Q: What does DFT (PBEsol) give for the band of the symmetric N-H stretch of NH2 bonded to Hf and Si (one mode per cell) at the reacting site after the step N-H* + Hf(NEtMe)4 → N-Hf(NEtMe)3* + HNEtMe on (2×1)-reconstructed Si(100) surface with each dimer capped by one NH₂ and one H and all NH₂ on the same side of the row (1.2 nm² surface cell) (remark: not checked against measurements; the product may have lower forms; rough, from few k-points)?
A: The infrared intensity (per cell, summed over both in-plane directions) is 30 km/mol.

Task: estimate the hybrid DFT (HSE06) result for a C–Li defect pair (C(O)–Liᵢ) in m-HfO₂ (charge 0, spin 1/2, on the O site with 4 Hf at a mean 2.20 Å, about C1 symmetry, nucleus: O with 3 Hf at 2.07 to 2.17 Å and 1 Li at 2.08 Å, 2.79 Å from the atom with the most spin).
Answer: principal ¹⁷O hyperfine value (smallest in size) -5.29 MHz, principal ¹⁷O hyperfine value (middle in size) -5.42 MHz, principal ¹⁷O hyperfine value (largest in size) -14.7 MHz and core-polarization part of the isotropic ¹⁷O hyperfine coupling 2.25 MHz

Q: What does DFT (PBEsol) give for a single Co adatom on Mo(110) with Au in a quarter of its top layer (remark: not checked against measurements; functionals disagree on its spin; the added element's arrangement is assumed)?
A: The hopping diffusion barrier in the easiest direction is 1.098 eV and the barrier for exchange with a surface atom is 0.654 eV.

Task: estimate the r2SCAN+rVV10 result for one Ca atom on free-standing monolayer 1H-MoSe2 with one Mo vacancy (remark: not checked against measurements; leaving the opening costs more).
Answer: barrier to pass through the sheet from its deepest site 2.21 eV